DFT results

GGA-PBEsol predicts that the Σ99 (771)[1-10] symmetric tilt grain boundary in diamond-cubic C (remark: not checked against measurements; a lower structure may exist; the work of separation may be too high; may not be converged) has a work of separation (W_sep) of 8.08 J/m².
PBEsol ΔSCF on r2SCAN+rVV10 geometries gives a C atom (bonded to H, 2 C and Sc; C-C 1.41 Å, C-Sc 2.49 Å; one of 10 alike) of intact adsorbed ScCp3 on α-cristobalite SiO2(101) with 4.9 single silanols per nm² (coverage 0.61 per nm²) (remark: its lab check passed, but had no case like this; partly dissociated, with a bond stretched by over 18%) a C 1s core-level binding energy (CLBE, from the surface's pre-adsorption vacuum level, aligned to one measured peak) of 289.39 eV.
r²SCAN predicts that an O atom (bonded to 1 In and 2 Ga; to 1 In, 2 Ga and 1 Zn without the defect; 3.42 Å from the defect) at an O vacancy holding one H (charge +1; as H on metal; the missing O was bonded to 1 In, 1 Ga and 2 Zn; nearest metals Ga at 1.9 Å, In at 2.2 Å, Zn at 2.3 Å, Zn at 2.5 Å and Zn at 3.6 Å) in amorphous phase of InGaZnO4 (270 K/ps quench) (remark: not checked against measurements; a learned potential made the glass; includes a lasting rearrangement of the glass; without the cell's charged background, about 0.2 eV higher per unit of positive charge; with the core hole its sign may differ) has an initial-state O 1s binding energy relative to the average for oxygen in the defect-free film of -0.15 eV and an O 1s BE shift (initial state only, same atom, defective minus pristine) of -0.29 eV.
PBE0-D3(BJ)//ωB97X-D3(BJ) gives gaseous SeH(tBu) (name: (tert-butyl)hydridoselenium) an IE_v of 8.50 eV.
PBE0-D3(BJ)//ωB97X-D3(BJ) gives gaseous RhCp(PH3) (name: (cyclopentadienyl)(phosphine)rhodium) (remark: not checked against measurements) a VDE of the anion of 1.13 eV.
GGA-PBEsol predicts that LiPt (space group P-6m2) (remark: not checked against measurements) has an AFS (sum of spin-up and spin-down) of 31.5 Å⁻², a mean Fermi velocity vF of 9.30 ×10⁵ m/s and a N(EF) of 0.302 states/(eV atom).
r2SCAN+rVV10 predicts that the reaction In-O + H2O → In-OH + H-O of one molecule with one In-O bond in In2O3 glass (at one 2.02 Å bond picked for a low transition state, with the attacked In bonded to 6 O, and the leaving O to 3 In at angles of 98° and 138° to the bond, before the molecule comes) (remark: a learned potential made the glass) has an atoms-in-molecules (AIM) charge on the In undergoing attack of 1.89 e and an atoms-in-molecules (AIM) net charge of the leaving oxygen of -1.27 e.
transition-state theory on r2SCAN+rVV10 predicts that the reaction SiMe3(OMe) → SiMe3* + OMe* (with further changes of bonds; SiMe3(OMe) = methoxytrimethylsilane) on amorphous HfO2 surface with an OH density of 6.7 nm⁻² (1.19 nm² surface unit cell, gas-phase pressure of 10 Pa) (remark: this method missed its lab check on sticking probabilities; a lower path may exist; one patch of a glass that a learned potential made; other bonds change too; the product can fall back, so it assumes a further step that takes 1 s; with estimated vibrations) has a log10(net TOF / s⁻¹) at 150 °C, without competing reactions of -4.9, a log10(net TOF / s⁻¹) at 250 °C, without competing reactions of -4.6, a log10(net TOF / s⁻¹) at 350 °C, without competing reactions of -5.0 and a log10(net TOF / s⁻¹) at 450 °C, without competing reactions of -6.5.
PBE0-D3(BJ) predicts that gaseous Pd(Me-amd)2 (Me-amd: N,N'-dimethylacetamidinato) has a molecular dipole of 0.01 D, an E_HOMO of -5.18 eV, a calculated HOMO-LUMO separation of 4.91 eV, an E_ZPE of 689.2 kJ/mol, an entropy at 298 K and standard pressure of 562 J/(mol K) and a harmonic wavenumber of the strongest infrared band of 1608 cm⁻¹.
rev-vdW-DF2 gives the reaction Mo((CH3)3CN)2(CH3NCH2)(N(CH3)2)* → Mo((CH3)3CN)2(N(CH3)2)* + CH3NCH2* on Si-terminated Mo3Si(110) (remark: this method missed its lab check; the barrier may be too low, as DFT didn't follow the whole path) a forward barrier Ea,fwd, referenced to the adsorbed reactant of 0.36 eV.
binary-encounter-Bethe (BEB) theory on Hartree-Fock orbitals with an ωB97M-V threshold predicts that gaseous MoH2Cl4 (name: tetrachlorodihydridomolybdenum) (remark: not checked against measurements; Hartree-Fock's electronic state may differ from DFT's) has a peak value of the total electron ionisation cross-section Q_ion of 16.8 Å² and an electron kinetic energy at the ionisation cross-section peak (E_peak) of 73 eV.
r2SCAN+rVV10//rev-vdW-DF2 gives the adsorbed cyclo[CH(SiCl2)CHCHCHCH] species on (011)-oriented, silicon-terminated RhSi (isostructural with MnP, axes chosen so that b < a < c) (remark: the same calculation in rev-vdW-DF2 missed its lab check) an E_form using HCl, SiH4, CH4 and H2 gases as references of 1.86 eV.
CCSD(T)//ωB97X-D3(BJ) predicts that gaseous BOF (name: fluorooxoboron) (remark: not checked against measurements) has an IE_v of 13.57 eV and an adiabatic IE of 13.07 eV.
ωB97M-V with measured sublimation enthalpies and rev-vdW-DF2's formation energy of the solid predicts that the reaction Pt(CH3)3Cp(g) + 2 SiH3Cl(g) → PtSi(s) + CpH(g) + SiCl2(g) + 3/2 C2H4(g) + 4 H2(g) (remark: this method missed its lab check) has a reaction enthalpy at 298 K of -0.60 eV.
r²SCAN predicts that P at the Ir(111)‖3C-SiC(111) coincidence interface, SiC being Si-terminated (A = 0.77 nm² per solute, coincidence lattice of 4:3 surface meshes, azimuthal rotation 30°, SiC strained by 1.9% and 1.9%) (remark: not checked against measurements; an idealized interface, with no sites tried inside the SiC; the conductor would break within itself first) has an E_seg^FS, solute from a bulk substitutional site in Ir to the Ir fracture surface (negative = binding) of -3.61 eV.
LDA predicts that a 3-layer stack of WSi2N4 in AbBcBbA BcCaCcB CbBaBbC stacking (anion positions in capital letters, lowest atomic plane first) (remark: not checked against measurements) has a mean on-site electrostatic potential of layer 2 with respect to that of layer 1 (layers labeled from the bottom) of 142.0 mV and a mean on-site electrostatic potential of layer 3 with respect to that of layer 2 (layers labeled from the bottom) of -0.7 mV.